| Formula | Case | Functional | Result |
|---|---|---|---|
| Y-Mo co-doped m-Hf0.5Zr0.5O2 (P21/c), 12.5 cat% Y and 6.25 cat% Mo | stress-free, one quasi-random Hf13Zr13Y4Mo2O64 cell | r2SCAN+rVV10 | effective number of nearest neighbors of Y 6.7; average length of bonds to Y 2.254 Å; effective number of nearest neighbors of Hf 6.7; average length of bonds to Hf 2.129 Å; effective number of nearest neighbors of Zr 6.6; average length of bonds to Zr 2.139 Å |
| antipolar orthorhombic (Pbca) Hf0.5Zr0.5O2 with Y on 3.12% of the cation sites and P on 3.12% of the cation sites | stress-free, one quasi-random Hf15Zr15YPO64 cell | r2SCAN+rVV10 | effective number of nearest neighbors of Y 6.8; average length of bonds to Y 2.258 Å; effective number of nearest neighbors of Hf 6.7; average length of bonds to Hf 2.131 Å; effective number of nearest neighbors of Zr 6.6; average length of bonds to Zr 2.142 Å |
| monoclinic (P21/c) HfO2 with Y on 6.25% of the cation sites and H on 3.12% of the anion sites | stress-free, one quasi-random Hf30Y2O62H2 cell | r2SCAN+rVV10 | effective number of nearest neighbors of Y 6.9; average length of bonds to Y 2.237 Å; effective number of nearest neighbors of Hf 6.7; average length of bonds to Hf 2.124 Å; effective number of nearest neighbors of O 3.4; average length of bonds to O 2.131 Å |
| polar orthorhombic (Pca21) Hf0.5Zr0.5O2 with Y on 12.5% of the cation sites and compensating vacancies on 3.12% of the O sites | clamped to the polar phase's (111) plane at 0% biaxial strain, in its own lowest orientation, one quasi-random Hf14Zr14Y4O62 cell | r2SCAN+rVV10 | effective number of nearest neighbors of Y 6.8; average length of bonds to Y 2.288 Å; effective number of nearest neighbors of Hf 6.5; average length of bonds to Hf 2.122 Å; effective number of nearest neighbors of Zr 6.6; average length of bonds to Zr 2.144 Å |
| HfO2 in the monoclinic P21/c phase, Y substituting on 3.12% of cation sites and H on 1.56% of anion sites | stress-free, one quasi-random Hf31YO63H cell | r2SCAN+rVV10 | effective number of nearest neighbors of Y 6.9; average length of bonds to Y 2.236 Å; effective number of nearest neighbors of Hf 6.7; average length of bonds to Hf 2.125 Å; effective number of nearest neighbors of O 3.4; average length of bonds to O 2.129 Å |
| polar orthorhombic (Pca21) Hf0.25Zr0.75O2 with Y on 6.25% of the cation sites and compensating vacancies on 1.56% of the O sites | stress-free, one quasi-random Zr23Hf7Y2O63 cell | r2SCAN+rVV10 | effective number of nearest neighbors of Y 6.4; average length of bonds to Y 2.259 Å; effective number of nearest neighbors of Zr 6.7; average length of bonds to Zr 2.145 Å; effective number of nearest neighbors of Hf 6.6; average length of bonds to Hf 2.126 Å |
| ZrO2 in the monoclinic P21/c phase, Y substituting on 6.25% of cation sites and Cl on 3.12% of anion sites | stress-free, one quasi-random Zr30Y2O62Cl2 cell | r2SCAN+rVV10 | effective number of nearest neighbors of Y 6.5; average length of bonds to Y 2.280 Å; effective number of nearest neighbors of Zr 6.6; average length of bonds to Zr 2.147 Å; effective number of nearest neighbors of O 3.4; average length of bonds to O 2.151 Å |
| t-Hf0.75Zr0.25O2:Y (P42/nmc) with 12.5% Y on the cation sublattice and 3.12% charge-compensating V_O on the O sublattice | stress-free, one quasi-random Hf21Zr7Y4O62 cell | r2SCAN+rVV10 | effective number of nearest neighbors of Y 7.7; average length of bonds to Y 2.320 Å; effective number of nearest neighbors of Hf 6.7; average length of bonds to Hf 2.143 Å; effective number of nearest neighbors of Zr 7.1; average length of bonds to Zr 2.160 Å |